{"compound": "In2PAs", "space_group": "P-4m2", "system": "+1.2% (001) biaxial strain", "method": "PBE+D3", "strain energy [meV/atom]": 1.725, "mean in-plane stress (negative in compression) [GPa]": 0.825}
{"compound": "MoSe2", "system": "sheet, +2% uniaxial strain in its plane, at right angles to a shortest lattice vector, other dimensions held", "method": "HSE06 hybrid DFT", "E_vac − E_CBM [eV]": 3.81}
{"compound": "PdNi2", "space_group": "C2/c", "system": "+0.8% (010) biaxial strain", "method": "DFT (PBEsol)", "magnetic moment [μB per atom]": 0.58}
{"compound": "Co2AgAl3", "space_group": "Cm", "system": "pressure: 4.5 GPa", "method": "DFT (PBE)", "volume [Å³ per atom]": 13.2}
{"compound": "Y2InN3", "space_group": "P-3m1", "method": "PET-MAD-S 1.6 (machine-learned potential)", "Voigt–Reuss–Hill shear modulus [GPa]": 88.75, "Young's modulus (Voigt–Reuss–Hill average) [GPa]": 227.0, "C11 [GPa]": 317.7, "C12 [GPa]": 105.1, "C13 [GPa]": 93.44, "C33 [GPa]": 320.6}
{"compound": "Sc2SeTe2", "space_group": "R3m", "method": "PBE+D3(BJ)", "C13 [GPa]": 16.66, "C33 [GPa]": 51.93, "C44 [GPa]": 14.87, "Poisson's ratio (Voigt–Reuss–Hill average)": 0.248}
{"compound": "WTeO6", "space_group": "P4mm", "method": "SevenNet-l3i5 (machine-learned potential)", "bulk elastic modulus [GPa]": 161}
{"compound": "CrMo3O12", "space_group": "Pm", "system": "+1% uniaxial deformation along [010]", "method": "rVV10", "a-axis length [Å]": 3.985, "lattice parameter b [Å]": 3.685, "c-axis length [Å]": 13.80, "D_calc [g/cc]": 4.357, "mean nearest-neighbour distance [Å]": 1.750, "maximum first-shell O–neighbour separation r_max [Å]": 1.956}
{"compound": "BaSnTe2", "space_group": "R-3m", "method": "DFT (PBEsol)", "C33 [GPa]": 58.26, "C44 [GPa]": 34.68}
{"compound": "GaTaCGe", "space_group": "P3m1", "method": "DFT (PBEsol)", "density of states within about 0.2 eV of the Fermi energy [states/eV per atom]": 0.378}
{"compound": "Mn2AsCl", "space_group": "P-6m2", "method": "PBE+rVV10L", "electron band mass [m0]": 1.69}
{"compound": "BaSrTiSnO6", "space_group": "Pmmm", "method": "r2SCAN0", "computed Eg^dir [eV]": 5.465}
{"compound": "K5Cl4I", "space_group": "P4/mmm", "method": "PET-MAD-S 1.6 (machine-learned potential)", "formation energy from the elements [eV per atom]": -2.03}
{"compound": "HfSnS4", "space_group": "P-4m2", "system": "pressure: 3 GPa", "method": "DFT (PBEsol)", "density of states within about 0.2 eV of the Fermi energy [states/eV per atom]": 0.104}
{"compound": "VSnSe4", "space_group": "P-3m1", "system": "+2.25% (0001) biaxial strain", "method": "DFT-LDA", "density of states within about 0.2 eV of the Fermi energy [states/eV per atom]": 0.547, "electron spin polarization in an energy window around EF [%]": 72.29, "highest spin moment of any atom [Bohr magnetons]": 1.248}
{"compound": "Li2GeMoO6", "space_group": "R-3", "system": "pressure: 2 GPa", "method": "HSE06@PBE", "computed Eg^dir [eV]": 4.380}